Computed values

[DFT (r2SCAN)] Ga6Sr (space group No. 123), neutral boron interstitial, 28-atom supercell: DOS near E_F (about ±0.4 eV) = 0.289 states/eV per atom
[DFT (PBEsol)] GaPtGe (space group No. 216), neutral gallium vacancy, 24-atom supercell (remark: doubtful): DOS near E_F (about ±0.4 eV) = 0.395 states/eV per atom
[DFT (PBEsol)] FeGe2 (space group No. 140), germanium-site copper, 1/16 substitution: DOS near E_F (about ±0.4 eV) = 0.533 states/eV per atom, spin polarization near the Fermi level = -24.57 %, total spin moment per cell = 9.272 μB, maximum local spin moment = 1.305 μB
[optB88-vdW] Y5Si3 (space group No. 69), silicon-site germanium (10-fold site), 1/12 substitution: DOS near E_F (about ±0.4 eV) = 1.098 states/eV per atom
[r2SCAN-L] Rh2Pt9Au (space group P4/mmm), neutral Au-on-Pt antisite (site 3 of 4), 24-atom cell: DOS near E_F (about ±0.4 eV) = 1.468 states/eV per atom
[optB88-vdW] Al2NiRu4Ti (space group No. 166): DOS near E_F (about ±0.4 eV) = 0.684 states/eV per atom
[r2SCAN+rVV10] 2H-NbS2 (space group P63/mmc): DOS near E_F (about ±0.4 eV) = 0.690 states/eV per atom
[MVS] Al5CuNi2Ti2 (space group No. 127): DOS near E_F (about ±0.4 eV) = 0.404 states/eV per atom